Calculated properties

Task: estimate the r²SCAN+rVV10 shifted to the HSE06 gap result for monoclinic cesium silver hafnium selenide CsAgHfSe3 in P2_1/m, No. 11.
Answer: refractive index at 589 nm in a direction 19° from the a axis 2.63, refractive index at 589 nm at 42° to the c axis 2.98 and refractive index n along [010] at λ = 589 nm 3.06

Q: What does DFT-r2SCAN give for monoclinic Ti8C4Bi in C2/m, No. 12?
A: The ρλ product along the least favorable axis is 38.6 ×10⁻¹⁶ Ω m².

Q: What does DFT-r2SCAN give for tetragonal Y-Rh-Ga compound Y5Rh4Ga in P4/mmm, No. 123?
A: The ρλ product along the least favorable axis is 19.1 ×10⁻¹⁶ Ω m².

Q: What does DFT-r2SCAN give for hexagonal La-Cu-Ga compound LaCu4Ga6 in P-6m2, No. 187?
A: The volume per atom is 16 Å^3/atom.

Q: What does r²SCAN+rVV10 give for monoclinic rubidium barium tantalum oxide RbBaTaO4 in P2_1/m, No. 11?
A: The m_h* along b is 5.8 m_0 and the hole effective mass along [100] is 23 m_0.

Task: estimate the DFT-r2SCAN result for tetragonal MgKHBr2 in P4/mmm, No. 123.
Answer: hull distance 61 meV per atom, cohesion energy 2.85 eV atom⁻¹ and calculated density 3.20 g cm⁻³

Task: estimate the DFT-r2SCAN result for orthorhombic SnZn2Ir2RhY3 in Amm2, No. 38.
Answer: formation energy per atom -0.8 eV atom⁻¹

Task: estimate the r²SCAN+rVV10 result for orthorhombic BrF5 in Cmc2_1, No. 36.
Answer: formation energy per atom -1.0 eV atom⁻¹